Computed values

AgSnZnMnSe4 (C2, #5) (spins parallel) was studied in DFT (r2SCAN), where its density of electronic states g(E) within roughly 0.4 eV on either side of the Fermi level equals 0.179 states/eV per atom, its spin polarization near the Fermi level equals -38.83 % and its largest on-site spin moment equals 4.199 μB. Ta4Pd4AgAu3 (C2, #5) (on the lattice of V4Pd4AgAu3) was studied in DFT (PBEsol), where its density of electronic states g(E) within roughly 0.4 eV on either side of the Fermi level equals 0.424 states/eV per atom.